First-principles data

amorphous indium gallium zinc oxide with an atomic ratio of In:Ga:Zn = 1:2:1, O atom (bonded to 1 In and 2 Ga at 1.84 to 2.27 Å), defect-free, quenched sample 3 | r2SCAN with semicore states (remark: such values missed their lab check; a learned potential made the glass) | C_Q (e²qQ/h) of ¹⁷O: 4.39 MHz
amorphous InGaZnO4, O atom (bonded to 2 In, 1 Ga and 1 Zn; 3.93 Å from the defect) at interstitial H (charge -1; as a hydroxyl; nearest metals Ga at 2.4 Å, Ga at 2.5 Å, Zn at 2.8 Å, Ga at 2.9 Å and Ga at 3.1 Å) | r2SCAN (remark: such values missed their lab check; a learned potential made the glass; metals trap two of the electrons, and in HSE06 such forms are almost never as stable as charge +1) | C_Q (e²qQ/h) of ¹⁷O: -1.91 MHz | η (EFG): 0.83
amorphous indium gallium zinc oxide with an atomic ratio of In:Ga:Zn = 4:1:1, O atom (bonded to 3 In; 2.48 Å from the defect) at an O vacancy (charge 0; the missing O was bonded to 1 In and 2 Ga; nearest metals Ga at 1.4 Å, In at 1.9 Å, Ga at 2.0 Å, In at 3.5 Å and In at 3.6 Å) | r2SCAN (remark: such values missed their lab check; a learned potential made the glass) | C_Q (e²qQ/h) of ¹⁷O: 5.14 MHz | η (EFG): 0.40
amorphous In-Ga-Zn oxide (In:Ga:Zn = 2:1:3), O atom (bonded to 3 In and 1 Zn; to 4 In without the defect; 3.65 Å from the defect) at interstitial H (charge -1; as a hydroxyl; nearest metals In at 2.5 Å, Zn at 2.7 Å, In at 2.8 Å, In at 2.8 Å and In at 3.1 Å) | r2SCAN (remark: such values missed their lab check; a learned potential made the glass; it may ionize in a larger cell; metals trap two of the electrons, and in HSE06 such forms are almost never as stable as charge +1; includes a lasting rearrangement of the glass) | C_Q (e²qQ/h) of ¹⁷O: 1.70 MHz | η (EFG): 0.56
amorphous In-Ga mixed oxide with a molar In-to-Ga ratio of 2:1, O atom (bonded to 4 In; 3.13 Å from the defect) at an O vacancy holding two H (charge +2; as one H on metal and a hydroxyl; the missing O was bonded to 4 In; nearest metals In at 2.1 Å, In at 2.2 Å, In at 2.3 Å, In at 2.6 Å and In at 3.6 Å) | HSE06 on r2SCAN geometries (remark: such values missed their lab check; a learned potential made the glass) | C_Q (e²qQ/h) of ¹⁷O: 2.39 MHz
amorphous indium gallium zinc oxide with an atomic ratio of In:Ga:Zn = 1:3:6, O atom (bonded to 1 In and 3 Zn; 3.16 Å from the defect) at an O vacancy (charge 0; the missing O was bonded to 1 In and 2 Zn; nearest metals Zn at 1.6 Å, Zn at 1.7 Å, In at 1.9 Å, Zn at 3.0 Å and Zn at 3.0 Å) | r2SCAN (remark: such values missed their lab check; a learned potential made the glass) | C_Q (e²qQ/h) of ¹⁷O: 1.46 MHz | η (EFG): 0.80
amorphous Ga-Zn mixed oxide with a molar Ga-to-Zn ratio of 1:2, O atom (bonded to 2 Ga and 1 Zn; 2.01 Å from the defect) at interstitial H (charge +1; as a hydroxyl; nearest metals Zn at 2.5 Å, Zn at 2.7 Å, Zn at 2.8 Å, Ga at 2.8 Å and Ga at 3.1 Å) | LAK on r2SCAN geometries (remark: such values missed their lab check; a learned potential made the glass; includes a lasting rearrangement of the glass) | C_Q (e²qQ/h) of ¹⁷O: 3.70 MHz
amorphous indium gallium zinc oxide with an atomic ratio of In:Ga:Zn = 2:1:1, O atom (bonded to 3 In and 1 Zn; 2.79 Å from the defect) at interstitial H (charge -1; as H on metal; nearest metals Zn at 1.6 Å, Ga at 1.8 Å, In at 3.0 Å, In at 3.2 Å and Zn at 3.3 Å) | LAK on r2SCAN geometries (remark: such values missed their lab check; a learned potential made the glass; usually not the lowest form at this charge) | C_Q (e²qQ/h) of ¹⁷O: 2.61 MHz